Computed values

r2SCAN+rVV10 gives LaBi2 (C2/m) a computed band gap of 0.00 eV.
HSE06 predicts that RuLiO3 (R3c, no. 161) has a volume of 9.6 Å³/atom.
r2SCAN gives a neutral missing Ni atom in IrNiW (P21/m, no. 11) (at the Ni-rich extreme) a formation energy of 1.82 eV.
r2SCAN+rVV10 gives PbNaKCl6 (P21, no. 4) a density of 3.31 g/cm³, an energy above competing phases of 19 meV/atom and a cohesive energy of 2.97 eV/atom.
r2SCAN+D4 gives SiClF3 (Cmc21, no. 36) a density of 2.26 g/cm³ and an energy above competing phases of 8 meV/atom.
r2SCAN gives TiAg2BaSe4 (I222, no. 23) a formation energy of -1.14 eV/atom.
r2SCAN predicts that HfZnN2 (P63mc, no. 186) has a net magnetic moment of 0.00 μB/atom.
r2SCAN gives TlLiCl2 (Cmcm, no. 63) a net magnetic moment of 0.00 μB/atom.
r2SCAN gives ReMnRa2O6 (P-6m2, no. 187) a density of 9.45 g/cm³, an energy above competing phases of 61 meV/atom and a cohesive energy of 5.44 eV/atom.
r2SCAN+U predicts that CoF3 (I4/m) has a computed band gap of 2.46 eV.
r2SCAN+rVV10 gives HeCdV2O6 (C2/m, no. 12) a volume of 12.8 Å³/atom.
r2SCAN predicts that PtMgEu (Pnma, no. 62) has a volume of 22.7 Å³/atom.